First-principles data

Ge4NbTi3Zr4 in I-42m, no. 121
functional: vdW-DF2
theoretical band gap E_g: 0.00 eV

Cu4Li2Pt in I4/mmm, no. 139, fixed PtAu2Cu4 cell
functional: HSE06
theoretical band gap E_g: 0.00 eV